Task: estimate the r2SCAN+rVV10 result for the band of the O-H stretch of OH bonded to Si (one mode per cell) at the reacting site after the step Ta-O-H* + HfCl4 → Ta-O-HfCl3* + HCl (earlier: TaCl5 binds at O-H and loses Cl as HCl, then H2O replaces the grafted group's Cl with OH, releasing HCl (four times)) on α-cristobalite SiO2(101) surface with 4.9 single silanol groups per nm² (1.6 nm² cell) (remark: the product may have lower forms).
Answer: mean length of the stretching bonds 0.963 Å and Cartesian force constant between the bond's two atoms (along the bond) 49.8 eV/Å²

Task: estimate the ωB97M-V/SMD//B3LYP-D4 result for the aqueous cleavage of the Si-O bond of Si(OH)3-OB(OH)3⁻ (a cluster model of borosilicate glass) by F⁻ with NH4⁺ (3 further explicit waters, etchant at 1 mol/L, its parts already together, associative path) (remark: this method missed its lab check).
Answer: electronic energy of the product complex relative to the separated reactants -41.8 kJ/mol